Calculated properties

Task: estimate the r²SCAN result for crystalline Ni3Ta on ZrO2, with 7 interfacial O atoms per nm² (remark: a learned potential made the glass; this method failed its lab check).
Answer: effective work function of the metal on the dielectric 4.344 eV

Task: estimate the r2SCAN+rVV10 result for the interface between Sb(0001) and Re-terminated rhenium diboride-type ReB2(0001).
Answer: separation work 1.79 J/m2, interfacial work of adhesion (bounded above by 2γ of the metal) 0.60 J/m2, contact angle 0 degrees and equilibrium interface separation d_eq 2.42 angstrom

Task: estimate the r²SCAN result for HfRu on 3C-SiC(001).
Answer: interfacial energy 1.69 J/m2

Task: estimate the dielectric-dependent PBE0 result for TiO2 on Ge7Sn (remark: a learned potential made the glass; this method failed its lab check).
Answer: theoretical gate dielectric bandgap 4.660 eV

Q: What does r2SCAN+rVV10 with HSE06 band edges give for Pd(001) on CaCO3(10−14) (calcite structure)?
A: The Schottky barrier to the conduction band is 4.15 eV.

Q: What does r2SCAN+rVV10 with HSE06 band edges give for a NbSb2(001) contact on tetragonal PbTiO3(100) (remark: this method failed a lab check: a barrier's change between two metals on one substrate)?
A: The Schottky barrier to the conduction band is 0.28 eV and the Schottky barrier to the valence band is 2.57 eV.

Q: What does r2SCAN+rVV10 give for a GeS(100)/Al5C3N(0001) junction?
A: The ideal work of separation (W_sep) is 0.50 J/m2, the shortest interfacial contact distance is 2.80 angstrom and the interface dipole barrier is 0.12 eV.

Q: What does r2SCAN+rVV10 give for a GaP(110)/InGaP2(112) [zincblende (110)] junction?
A: The ideal work of adhesion is 1.93 J/m2, the shortest interfacial contact distance is 2.36 angstrom and the interface dipole potential step is 0.11 eV.

Q: What does r2SCAN+rVV10 give for a SrBi2O4(100)/NaInSe2(10-14) junction?
A: The ideal work of separation (W_sep) is 0.38 J/m2, the shortest interfacial contact distance is 2.26 angstrom and the interface dipole barrier is -0.87 eV.

Task: estimate the r²SCAN result for AlPt on HfO2 (remark: a learned potential made the glass; this method failed a lab check: effective work function on HfO₂).
Answer: effective work function of the metal on the dielectric 4.122 eV

Task: estimate the r2SCAN+rVV10 result for a MgO(100)/Cu(111) junction (remark: this method missed its lab check).
Answer: film k-value (static, out-of-plane) 9.81

Task: estimate the r2SCAN+rVV10 with HSE06 band edges result for KPrTe2(10-14) grown on Ca2Sn(100) (remark: 4f levels left out).
Answer: E_v(KPrTe2) - E_v(Ca2Sn) -1.70 eV and E_c(KPrTe2) - E_c(Ca2Sn) -0.47 eV

Task: estimate the r2SCAN+rVV10 result for a WN(0001)/NaMgF3(001) junction.
Answer: shortest interfacial contact distance 2.12 angstrom and interface dipole barrier 1.81 eV

Task: estimate the r2SCAN+rVV10 result for a FePd(001)/SnF3(100) junction.
Answer: shortest interfacial contact distance 2.01 angstrom and interface dipole barrier -0.89 eV

Task: estimate the HSE06 result for InGaAs2(112) [zincblende (110)] grown on ZnGeAs2(110), fit 2 (remark: not checked against measurements).
Answer: E_v(InGaAs2) - E_v(ZnGeAs2) 0.04 eV and E_c(InGaAs2) - E_c(ZnGeAs2) -0.42 eV

Q: What does r2SCAN+rVV10 give for a Ru5Si3(010)/YGe(010) junction?
A: The ideal work of separation (W_sep) is 3.20 J/m2, the shortest interfacial contact distance is 2.53 angstrom and the work function difference (Ru5Si3 minus YGe) is 1.98 eV.